Computed values

[r2SCAN+rVV10] α-cristobalite SiO2(101) with 4.9 Q3 silanols (single Si-OH) per nm², reaction O-SiH2(NEt2)* + N2O → O-SiH(NEt2)(OH)* + N2 (oxidant's insertion; following O-H* + SiH2(NEt2)2 → O-SiH2(NEt2)* + HNEt2; the grafted Si is bonded to one O of the surface), 1.63 nm² surface cell (remark: not checked against measurements): activation barrier (from the adsorbed state) = 2.02 eV, transition-state energy (relative to the separated reactants) = 1.76 eV, reverse barrier (from the adsorbed products) = 5.96 eV, overall barrier (largest rise from any state to a later one, desorption included) = 2.02 eV